DFT results

Experiment gives SiO2 (amorphous) an ionisation energy of 9.4 eV. According to AM05, an α-cristobalite silicon(IV) oxide(100) slab (space group P4<sub>1</sub>2<sub>1</sub>2, No. 92) (10.1 Å thick film) has an ionization potential of 6.99 eV.

At the r²SCAN+D3(BJ) level, Lu incorporated on the Ba sublattice (Lu<sub>Ba</sub>) in tetragonal barium dioxide (space group I4/mmm, No. 139) (1 in every 8 substituted) shows a calculated widest gap near the Fermi level of 1.838 eV and a calculated gap between filled and empty levels of 1.577 eV.

According to PET-OMat-S (machine-learned potential), NiAuSn8 (space group C222) has a formation energy of -0.10 eV per atom.

When In (tetragonal, I4/mmm) is measured, the work function is 4.12 eV. According to WC, a bct indium metal(100) slab (5.0 Å thick film) has a work function of 4.20 eV.

At the PBEsol level, a thin film exposing the (11-20) face of GaAlN<sub>2</sub> (with a thickness of about 8 Å) shows an ionization potential of 5.75 eV.

According to rev-vdW-DF2, Ga substituting for Pb in alpha-PbO (space group P4/nmm) (1 in 16) has a net spin moment of the cell of 1 μB and a largest spin moment on one atom of 0.222 μB.

At the WC level, a neutral Hf interstitial in HfO2 (space group P42/nmc) (under +3% of biaxial strain in the (001) plane, 24-atom cell, O-rich) (remark: doubtful: it includes the strain energy of another functional's geometry) shows a formation energy of 14.46 eV.

At the r2SCAN level, a neutral Co self-interstitial (Co<sub>i</sub>) in Co<sub>2</sub>Al<sub>5</sub> (space group P6<sub>3</sub>/mmc, No. 194) (Co-rich limit, 28-atom supercell) shows a formation energy of 0.87 eV.